Calculated properties

- AlInP2 (P-4m2), N_P, atoms exchanged with reservoirs of the pure elements: hybrid DFT (HSE06) (remark: not checked against measurements) formation energy with Fermi level in mid gap 0.95 eV, most stable charge with Fermi level in mid gap 0.00 e, formation energy with Fermi level at valence band top (charge 0) 0.95 eV, formation energy with Fermi level at valence band top (charge -1) 3.19 eV
- rhombohedral Bi2Se3, Mo_i, atoms exchanged with reservoirs of the pure elements: rev-vdW-DF2 with HSE06 band edges (remark: a lower state may be missing; not checked against measurements) formation energy with Fermi level in mid gap 0.99 eV, most stable charge with Fermi level in mid gap 3 e
- ScAl7N8 (Cm), interstitial Ag, an ordered alloy, with the pure elements as reservoirs: hybrid DFT (HSE06) (remark: a lower state may be missing; not checked against measurements) formation energy with Fermi level in mid gap 5.75 eV, most stable charge with Fermi level in mid gap 1 e, formation energy with Fermi level at valence band top (charge +2) 3.02 eV, formation energy with Fermi level at valence band top (charge +1) 3.08 eV
- ZnMgSe2 (P-4m2), Ti_Mg, ordered alloy, elemental reference states for all atomic chemical potentials: hybrid DFT (HSE06) (remark: a hybrid suits this metal reservoir poorly; not checked against measurements) formation energy with Fermi level in mid gap 0.48 eV, most stable charge with Fermi level in mid gap 1 e, formation energy with Fermi level at valence band top (charge +2) -1.50 eV, formation energy with Fermi level at valence band top (charge +1) -0.99 eV, formation energy with Fermi level at valence band top (charge 0) 0.80 eV
- zinc-blende ZnSe, K_i, atoms exchanged with reservoirs of the pure elements: hybrid DFT (HSE06) (remark: a lower state may be missing; not checked against measurements) formation energy with Fermi level in mid gap 1.52 eV, most stable charge with Fermi level in mid gap 1 e, formation energy with Fermi level at valence band top (charge +1) 0.31 eV
- Al4Sb3As (P-43m), Cl on As's site, an ordered alloy, with the pure elements as reservoirs: r²SCAN+rVV10 with HSE06 band edges (remark: not checked against measurements) formation energy with Fermi level in mid gap 1.01 eV, most stable charge with Fermi level in mid gap 2 e
- rhombohedral Sb2Te3 (R-3m), Ba on Sb's site, with the pure elements as reservoirs: rev-vdW-DF2 with HSE06 band edges (remark: an unsure finite-size correction; not checked against measurements) formation energy with Fermi level in mid gap -2.69 eV, most stable charge with Fermi level in mid gap -1 e
- wurtzite BeO (P63mc), Se on O's site, with the pure elements as reservoirs: r²SCAN with HSE06 band edges (remark: not converged with the cell's size; not checked against measurements) formation energy with Fermi level in mid gap 8.96 eV, most stable charge with Fermi level in mid gap 0.00 e
- Si2CN4 (Aea2), Sr_Si, atoms exchanged with reservoirs of the pure elements: r²SCAN with HSE06 band edges (remark: not converged with the cell's size; not checked against measurements) formation energy with Fermi level in mid gap 2.20 eV, most stable charge with Fermi level in mid gap -2 e
- paratellurite (TeO2), Ir_Te, atoms exchanged with reservoirs of the pure elements: rev-vdW-DF2 with HSE06 band edges (remark: not checked against measurements) formation energy with Fermi level in mid gap 3.15 eV, most stable charge with Fermi level in mid gap -1 e
- AlGa7As8 (F-43m), K_Ga, ordered alloy, 24g site, 4 As nearest neighbours at a mean 2.46 Å, elemental reservoirs: hybrid DFT (HSE06) (remark: not checked against measurements) formation energy with Fermi level in mid gap 3.65 eV, most stable charge with Fermi level in mid gap -1 e, formation energy with Fermi level at valence band top (charge 0) 3.86 eV, formation energy with Fermi level at valence band top (charge -1) 4.40 eV, formation energy with Fermi level at valence band top (charge -2) 5.19 eV
- Al3InAs4 (P-43m), substitutional vanadium impurity at the Al site, ordered alloy, elemental reference states for all atomic chemical potentials: rev-vdW-DF2 with HSE06 band edges (remark: not checked against measurements) formation energy with Fermi level in mid gap 1.70 eV, most stable charge with Fermi level in mid gap 0.00 e